Simulation summary

Rb4TeSSe4 [Cm] by r²SCAN -> average distance between Te and its 2 nearest neighbours 2.563 angstrom, average distance between S and its 2 nearest neighbours 2.254 angstrom